DFT results

Formula, Case, Method, Remark, Result
zinc-blende SiGe, "vacancy–boron complex (V_Si–B_Ge), an ordered alloy, charge +1", r²SCAN, such values missed their lab check; one k-point can split like atoms by about 0.3 eV, "initial-state Ge 2p core-level binding energy shift relative to the pristine crystal, averaged over 2 atoms at 3.2 Å from the defect center (lower value of 2 inequivalent site types at that distance) 0.64 eV; Ge 2p BE(defective) − BE(pristine), initial state only, single atom, higher-valued of 2 kinds of site at 3.2 Å from the defect centre 0.89 eV; initial-state Ge 2p BE shift vs. the perfect crystal (avg. of 3 atoms, 4.7 Å from defect center) 0.17 eV"
germanium, "hydrogen–vacancy complex (Hᵢ–V_Ge), at the measured lattice, charge -1", r²SCAN, such values missed their lab check; the ground state's spin is unsure; one k-point can split like atoms by about 0.3 eV, "initial-state Ge 2p BE shift vs. the perfect crystal (avg. of 2 atoms, 3.9 Å from defect center) -0.39 eV; initial-state Ge 2p BE shift vs. the perfect crystal (avg. of 2 atoms, 4.0 Å from defect center) -0.30 eV; initial-state ΔBE(Ge 2p) vs. defect-free crystal (single atom at r = 4.3 Å from defect center) -0.48 eV; initial-state ΔBE(Ge 2p) vs. defect-free crystal (single atom at r = 4.4 Å from defect center) -0.31 eV; initial-state ΔBE(Ge 2p) vs. defect-free crystal (single atom at r = 5.3 Å from defect center) -0.31 eV"